Calculated properties

DFT-r2SCAN run on SnS-structured monolayer PbSnSeTe with Sn and Se uppermost and Pb and Te lowermost, in a form that is relaxed from a start with the two planes slid opposite ways, and the metals close together between the chalcogens, on the polar form's lattice (remark: not checked against measurements) finished: total energy minus that of the polar form = 259.44 meV per 4-atom cell